Computed values

At the DFT (PBEsol) level, Al_5/SiO2(101) (α-cristobalite, 2.4 OSiMe3 nm⁻², 2.4 OH nm⁻²) (unreacted with the surface) (remark: the same calculation in r2SCAN+rVV10 missed its lab check; may include a change of the surface itself; an atom lies within the surface; rests on an intact structure that is metastable against reacting with the surface; the flat form isn't level) shows an E_upright/heaped − E_flat of -0.29 eV.